DFT results

Q: What does DFT (LDA) give for SrInAlGe2 (P3m1)?
A: The computed band gap E_g is 0.0 eV.

Q: What does r2SCAN+D3(BJ)-ATM give for Ti5Ir6Zn (Immm)?
A: The ΔH_f is -0.9 eV/atom.

Task: estimate the r2SCAN+D3(BJ) result for Sb6STe8 (Cm).
Answer: m_e* 0.31 m₀

Task: estimate the optPBE-vdW result for MoPt3Cu2 (P4/mmm).
Answer: cell volume per atom 15 Å³ per atom

Q: What does DFT (r2SCAN) give for Mg3IrGa3Ge2 (P-62m)?
A: The ΔH_f is -0.3 eV/atom.

Q: What does DFT (PBEsol) give for the (0 1 0) Ba3Ge4 surface (Immm) (12.4 Å film)?
A: The DOS within ~0.2 eV of E_F is 0.536 states/eV per atom.

Task: estimate the HISS result for the (11-20) Sr2Ag2PBi surface (P3m1) (4.6 Å film).
Answer: computed lowest direct bandgap 1.271 eV

Task: estimate the hybrid DFT (HSE06) result for a neutral In-on-Sb antisite (site 5 of 8) in InGa6AlSb8 (P1) (32-atom cell).
Answer: computed highest occupied to lowest unoccupied eigenvalue gap 0.000 eV